Simulation summary

r2SCAN on r2SCAN+rVV10 geometries predicts that a free-standing (101) film of 6 cation layers cut from tetragonal (P42/nmc) HfO2 (indexed on a 3.6 × 3.6 × 5.2 Å cell, with 2 H2O taken up on each face, doped with 1 La for Hf and 1 interstitial H per 45 Å² cell, dopants in the outermost cation layer at the face with the lower vacuum level before doping) (remark: not checked against measurements; includes the doped film's leaving its phase) has a solution energy with chemical potentials set by H<sub>2</sub>O, hexagonal La<sub>2</sub>O<sub>3</sub> and monoclinic HfO<sub>2</sub> of -1.890 eV per La.